Computed values

monoclinic Al₇BN₈ [#8], Agᵢ defect, an ordered alloy; HSE06 (remark: a lower state may be missing; less sure for a partly filled d or f shell; the host's gap may be too narrow; this method missed its lab check); transition level above valence band (+1/0) 3.54 eV; transition level below conduction band (+1/0) 1.51 eV; transition level above valence band (0/-1) 3.94 eV; transition level below conduction band (0/-1) 1.11 eV
bare Cu(111) facet, reaction CCTBA → CO* + C11H10Co2O5* (dissociative adsorption), 0.88 nm² cell; r2SCAN+rVV10; Co-C distance at the transition state (a bond that the reaction breaks) 2.26 Å; lower bound on the transition state's imaginary frequency 199 cm-1
amorphous indium zinc oxide with an atomic In:Zn ratio of 2:1, O atom (bonded to 4 In and 1 Zn; to 3 In and 1 Zn without the defect; 3.93 Å from the defect) at interstitial H (charge -1; as a hydroxyl; nearest metals In at 2.6 Å, In at 2.8 Å, In at 2.8 Å, In at 2.8 Å and In at 3.2 Å); r2SCAN (remark: not checked against measurements; a learned potential made the glass; it may ionize in a larger cell; metals trap two of the electrons, and in HSE06 such forms are almost never as stable as charge +1; includes a lasting rearrangement of the glass; without the cell's charged background, about 0.2 eV higher per unit of positive charge; with the core hole its sign may differ); initial-state O 1s binding-energy shift (relative to its element's mean in the defect-free film) 0.28 eV; initial-state O 1s binding-energy shift (relative to the same atom without the defect) 0.28 eV
loss of H⁺ from the neutral complex [Mg(C₃H₂O₄)(H₂O)₄] to give [Mg(C₃H₂O₄)(OH)(H₂O)₃]⁻ in water, ligand, in any protonation state: malonate; ωB97M-V/SMD//B3LYP-D4 with 12 explicit outer waters (remark: this method missed its lab check; the method's mean absolute error on like measurements is 1.6 log units); pKa at 25 °C 9.9; standard Gibbs energy of reaction at 25 °C 56.6 kJ/mol
cubic SrTiO₃, Mn_Sr defect, with the pure elements as reservoirs; HSE06 (remark: a hybrid suits this metal reservoir poorly; not checked against measurements); formation energy with Fermi level in mid gap 2.99 eV; most stable charge with Fermi level in mid gap 1 e; formation energy with Fermi level at valence band top (charge +3) -0.06 eV; formation energy with Fermi level at valence band top (charge +2) 0.32 eV; formation energy with Fermi level at valence band top (charge +1) 1.33 eV; formation energy with Fermi level at valence band top (charge 0) 3.16 eV
the reaction Al(iPr-amd)(CH3)2* → Al(CH3)2* + iPr-amd* on Al-terminated Ni2Al3(10-11), iPr-amd: N,N'-diisopropylacetamidinate; rev-vdW-DF2 (remark: the saddle has no imaginary mode on a rigid slab; the barrier may be far too high, as the path may not begin at the reactant's lowest pose; the saddle is mainly another motion than the bond's breaking); Al-N distance in the transition state (breaking bond) 2.25 Å; zero-point correction to the forward barrier 0.02 eV
hydrogen-terminated silicon (100)-(2×1) with one hydrogen atom at each end of every dimer, band of the umbrella of CH3 bonded to N (one mode per cell) at the reacting site after the step Si-H* + Hf(NEtMe)4 → Si-NEtMe* + HfH(NEtMe)3, 1.2 nm² cell; r2SCAN+rVV10 (remark: not checked against measurements; the product may have lower forms); infrared intensity (per cell, field normal to the surface) 0.4 km/mol
the reaction HfF4(g) + 8 SiH2I2(g) → HfSi2(s) + 4 SiI4(g) + 2 SiF2(g) + 8 H2(g); r2SCAN+rVV10//rev-vdW-DF2 (remark: this method missed its lab check, putting depositions too far uphill); electronic reaction energy 2.98 eV; reaction free energy with each gas at 1 bar (200 °C) 0.64 eV; reaction free energy with each gas at 1 bar (300 °C) 0.22 eV; reaction free energy with each gas at 1 bar (400 °C) -0.22 eV
outward diffusion of S at the Ta(110) surface, 1.6 S atoms/nm², from its most stable site 2.15 to 4.3 Å deep to that up to 2.15 Å deep; rev-vdW-DF2 (remark: not checked against measurements; the saddle leads to a state with a displaced host atom); overall barrier (without zero-point energy) 1.65 eV; zero-point correction to the barrier -0.02 eV; rate prefactor (300 °C) 7.4e+12 s⁻¹
hydroxylated α-Al₂O₃ (0001) facet with bridge-bonded OH at a surface concentration of 15.3/nm², Cl atom (in ClHSi; bonded to Si; accepting an H bond from O) of the adsorbed product of the step O-H* + O-SiHCl2* → (O)2SiHCl* + HCl (earlier: SiHCl3 binds at O-H and loses Cl as HCl), coverage 0.73 per nm²; r2SCAN on r2SCAN+rVV10 geometries (remark: the product may have lower forms); Bader charge of Cl (ground state) -0.79 e; Bader charge of Cl (with the core hole, counting its charge) 0.01 e; adsorbate's gain of Bader electrons with the core hole (which overstates the charge transfer) 0.18
isolated TiO₂(001) slab of 2 cation planes built from the α-PbO₂-like Pbcn phase, indexed on a 4.5 × 5.5 × 4.9 Å cell, bare; one-shot HSE06 on r2SCAN+rVV10 orbitals and geometries (remark: not checked against measurements; the film left that phase as it relaxed, and what it became depends on the search; these methods wrongly put other TiO2 phases below rutile); energy relative to the bulk rutile (P42/mnm) phase 597.8 meV per cation
the reaction WCl6(g) + 3 CH3CH2OH(g) → W(s) + 3 CH3CHO(g) + 6 HCl(g); optB88-vdW//rev-vdW-DF2 (remark: this method missed its lab check, putting depositions too far uphill); electronic reaction energy 4.20 eV; reaction free energy with each gas at 1 bar (200 °C) -0.10 eV; reaction free energy with each gas at 1 bar (300 °C) -0.83 eV; reaction free energy with each gas at 1 bar (400 °C) -1.56 eV
Mo [#229], ordered alloy formed by replacing 1 out of every 16 Mo atoms with Mn, neutral Mo15Mn cell of symmetry Pm-3m, in tension along [100], other stresses relaxed; r2SCAN; volume change (at 1% tensile strain) 0.5 %; volume change (at 2.5% tensile strain) 1.2 %; volume change (at 5% tensile strain) 2.3 %; volume change (at 7.5% tensile strain) 3.4 %; volume change (at 10% tensile strain) 4.4 %; volume change (at 12.5% tensile strain) 5.0 %
Ta2AlC [P63/mmc], Si migration by the vacancy mechanism, on Al's site, paired with a vacancy of Al; HSE06 on r2SCAN geometries (remark: not checked against measurements; a hybrid on so coarse a k-mesh is unreliable in a metal; activation energies built on it missed their lab check); migration barrier (within the (001) plane) 0.75 eV
InSb (space group F-43m) doped with 9.0×10²⁰ cm⁻³ Cd occupying 6.25% of the In sublattice, periodic array of neutral dopants, at the undoped r2SCAN+rVV10 lattice, no spin-orbit coupling; TASK on r2SCAN geometries (remark: not checked against measurements); Fermi level below the valence band edge 0.307 eV; Fermi level below the conduction band edge 0.740 eV
cubic HfC [#225], vacancy-mediated migration of Ca, on Hf's site, paired with a vacancy of Hf; PBEsol on r2SCAN geometries (remark: not checked against measurements; an upper bound; a lower path may be missing; activation energies built on it missed their lab check); migration barrier (in all three dimensions) 5.12 eV; top of the highest hop in which the guest moves (above the lowest guest-vacancy pair) 4.34 eV